Calculated properties

Ni3InSn2 (No. 191) by HSE06 hybrid DFT → calculated energy band gap 0.0 eV
BaSr2O3 (No. 71) by HSE06 hybrid DFT (remark: doubtful) → hole effective mass (harmonic mean over directions) 1.345 m₀